Calculated properties

Task: estimate the r²SCAN on HSE06 geometries result for the Va(O)–Y(La) center in hexagonal lanthana (charge -1, spin 1/2, on the O site with 6 La at a mean 2.73 Å, about C1 symmetry, nucleus: La with 7 O at 2.31 to 2.76 Å, 3.96 Å from the atom with the most spin) (remark: this charge is never the stable one; the defect's images may have set the spin's place; the isotropic part lacks core polarization).
Answer: A_iso(¹³⁹La) 14.2 MHz and anisotropic ¹³⁹La hyperfine coupling constant b (A∥ = a + 2b) 0.21 MHz